Compound & Symmetry & Method & Result \\
\hline
ordered Na$_{0.25}$Li$_{0.75}$Br & Pm$\bar{3}$m & PET-OMAD-S (machine-learned potential) & shear modulus (Hill average) 16.93 GPa; Young's modulus (Hill average) 42.24 GPa; highest zone-centre vibration of the computed cell 220.5 cm⁻¹; energy of mixing from NaBr and LiBr in the Fm-3m structure 26.53 meV/atom; Poisson's ratio (Hill average) 0.247; longitudinal speed of sound in a polycrystal 3.801 km/s \\
ordered Hg$_{0.8}$Cd$_{0.2}$S & R3m & PBEsol & shear modulus (Hill average) 16.04 GPa; Young's modulus (Hill average) 44.22 GPa; elastic constant C11 88.25 GPa; elastic constant C12 49.87 GPa; elastic constant C13 43.93 GPa; elastic constant C33 93.00 GPa \\
Ta-Nb-Pt compound TaNb$_3$Pt & Cm & PET-OMat-S (machine-learned potential) & shear modulus (Hill average) 58.59 GPa; Young's modulus (Hill average) 159.2 GPa; highest zone-centre vibration of the computed cell 225.5 cm⁻¹; energy of mixing from Nb4Pt and Ta4Pt in the C2/m structure -3.410 meV/atom; Poisson's ratio (Hill average) 0.359; longitudinal speed of sound in a polycrystal 4.642 km/s \\
SrLaPSe & R3m & PET-MAD-S 1.6 (machine-learned potential) & shear modulus (Hill average) 33.98 GPa; Young's modulus (Hill average) 83.64 GPa; elastic constant C11 98.51 GPa; elastic constant C12 26.74 GPa; elastic constant C13 33.05 GPa; elastic constant C33 83.48 GPa \\